* ZrGeSi4N8 (P1): GGA-PBE (remark: doubtful) E$_{form}$ -0.8 eV atom⁻¹
* tetragonal LaGeSn(100) (I$\bar{4}$m2, tetragonal), thickness t = 8.7 Å: r²SCAN specific surface energy 0.7 J/m²
* rhombohedral InGaSeTe (R3m, rhombohedral), substitutional Bi on the Te site, 1 in every 7 substituted: r²SCAN calculated widest DOS gap near the Fermi level E$_F$ 0.656 eV, calculated gap between the highest occupied and lowest unoccupied levels 0.000 eV
* rhombohedral RhCo(10$\bar{1}$1) (R$\bar{3}$m, rhombohedral), thickness t = 6.7 Å: GGA-PBE magnetic moment per atom 1.0 μB per atom
* cubic Na$_2$CdPb (F$\bar{4}$3m, cubic), neutral Pb-on-Cd antisite, 32 atoms per supercell: GGA-PBEsol near-Fermi-level density of states (DOS, window half-width ≈ 0.4 eV) 0.260 states/eV per atom
* orthorhombic FeAl$_6$ (Cmcm, orthorhombic), neutral vacancy on the Fe sublattice, 28 atoms per supercell: WC near-Fermi-level density of states (DOS, window half-width ≈ 0.4 eV) 0.412 states/eV per atom
* monoclinic Co$_{10}$Ag$_3$Pd (Pm, monoclinic): LDA (remark: doubtful: it includes the strain energy of another functional's geometry) E$_{form}$ 0.3 eV atom⁻¹
* HfTiSi4 (F222), Nb substituting for Hf, 1 in 6: GGA-PBE near-Fermi-level density of states (DOS, window half-width ≈ 0.4 eV) 0.328 states/eV per atom
* tetragonal GdVO$_4$ (I4$_1$/amd, tetragonal): LAK max. atomic spin moment m$_s$ 6.702 μB
* orthorhombic LaAu(010) (Cmcm, orthorhombic), thickness t = 11.4 Å: r²SCAN electron work function 2.7 eV
* zinc-blende SiGe: r²SCAN atomic volume 21 Å3/atom
* rhombohedral Pb$_5$S$_4$Se(11$\bar{2}$0) (R$\bar{3}$m, rhombohedral), thickness t = 6.3 Å: GGA-PBEsol mean distance to the closest neighbouring atom 2.744 angstrom, film thickness (nucleus to nucleus) 4.162 angstrom, minimum nearest-neighbour distance 2.629 angstrom
* hexagonal WSi$_2$ (P6$_2$22, hexagonal): HSE calculated min. direct gap 1.132 eV
* rhombohedral Pb$_5$S$_3$Se$_2$(11$\bar{2}$0) (R$\bar{3}$m, rhombohedral), thickness t = 8.5 Å: GGA-PBEsol IP 4.7 eV
* trigonal MoSSe (P$\bar{3}$m1, trigonal), substitutional Re on the Mo site, ε$_{biaxial}$ = -3%, strain plane (0001) in the ordered-cell basis, doping level 1/8: optB88-vdW (remark: doubtful: it includes the strain energy of another functional's geometry) ΔE$_{sub}$ 1.6 eV
* AgCuAl2 (Pmmm), (110) surface, 4.1 Å film: GGA-PBEsol specific surface energy 1.1 J/m²
* monoclinic TiTaSi$_4$ (C2, monoclinic), substitutional Sc on the Ti site, 1 in every 5 substituted: GGA-PBE (remark: doubtful: it includes the strain energy of another functional's geometry) ΔE$_{sub}$ -0.1 eV
* cubic LuIn$_3$(111) (Pm$\bar{3}$m, cubic), thickness t = 7.8 Å: LDA (remark: doubtful: it includes the strain energy of another functional's geometry) specific surface energy 1.0 J/m²
* rhombohedral NaYS$_2$(11$\bar{2}$0) (R$\bar{3}$m, rhombohedral), thickness t = 7.9 Å: GGA-PBE calculated min. direct gap 2.445 eV
* orthorhombic PdNiSn$_2$(100) (Pmn2$_1$, orthorhombic), thickness t = 7.7 Å: GGA-PBE near-Fermi-level density of states (DOS, window half-width ≈ 0.2 eV) 0.498 states/eV per atom
* B1 ScSb(001), thickness t = 14.7 Å: RPBE electron work function 4.2 eV
* CdHgS2 (R3m): GGA-PBEsol atomic volume 25 Å3/atom
* monoclinic GeSiO$_4$ (Pc, monoclinic), neutral Ge-on-Si antisite, 24 atoms per supercell: LDA mean outward relaxation of the nearest neighbours around the defect 0.117 angstrom, maximum host-atom displacement Δr$_{max}$ 0.150 angstrom
* monoclinic Pt$_2$GeSi (P2$_1$/m, monoclinic): LDA (remark: doubtful: it includes the strain energy of another functional's geometry) E$_{form}$ -0.6 eV atom⁻¹
* trigonal CdHgTe$_2$ (P3m1, trigonal): rSCAN (remark: doubtful: it includes the strain energy of another functional's geometry) E$_{form}$ -0.4 eV atom⁻¹
* WTi3C4 (R-3m): r²SCAN unit-cell parameter a 3.058 angstrom, lattice constant c 30.12 angstrom
* chalcopyrite CdGeAs$_2$ (I$\bar{4}$2d, tetragonal): PET-MAD-S 1.6+D3(BJ) (machine-learned potential) atomic volume 25 Å3/atom
* rhombohedral Bi$_2$FeAlO$_6$ (R3, rhombohedral), substitutional Ru on the Fe site, 1 in every 4 substituted: r²SCAN (remark: not the ground state; doubtful: the moment doesn't fit the electron count, so bands are partly filled on this k-mesh) calculated widest DOS gap near the Fermi level E$_F$ 1.498 eV, calculated gap between the highest occupied and lowest unoccupied levels 0.000 eV
* GeSi2 (P-3m1), (11-20) surface, 3.9 Å film, hydrogen-capped: GGA-PBEsol IP 5.0 eV
* tetragonal TaAs(100) (I4$_1$md, tetragonal), thickness t = 5.2 Å: HSE (remark: doubtful: the step to a band edge, which was taken from another method's bands, may not hold here) electron work function 4.7 eV
* orthorhombic PtPdSi$_2$ (Pmn2$_1$, orthorhombic): r²SCAN calculated band gap 0.0 eV
* Al4P3N (P-43m): GGA-PBEsol electron effective mass 0.22 mₑ